DFT results

Formula	System	Method	Remark	Hf 4f7/2 core-electron binding energy (CEBE) from the adsorbate-free substrate's vacuum level on a scale anchored to one measured line [eV]
fluorinated monoclinic HfO2(-111), with 18.3 F per nm²	Hf atom (in HfI3; bonded to 3 I, and to 3 F of the surface) of reacted HfI4 (split into HfI3 (on F) and I (on Hf)), coverage 0.76 per nm²	HSE06 ΔSCF on r2SCAN+rVV10 geometries	its lab check passed, but had no case like this; the surface is metastable, as it has a lower form; its calibration, in a metal, may not carry over; other products may be lower; less sure for a transition metal in a compound	23.17
(101) surface of α-cristobalite SiO2 with a single-silanol density of 4.9 nm⁻²	Hf atom (in C10H11HfO; bonded to O and 10 C, and to O of the surface) of the adsorbed product of the step O-Hf(C5H5)2Cl* + H2O → O-Hf(C5H5)2(OH)* + HCl (earlier: HfCp2Cl2 binds at O-H and loses Cl as HCl), adsorbed at a surface density of 0.61 × 10¹⁴ per cm²	PBEsol ΔSCF on r2SCAN+rVV10 geometries	its lab check passed, but had no case like this; its calibration, in a metal, may not carry over; the product may have lower forms; less sure for a transition metal in a compound	21.68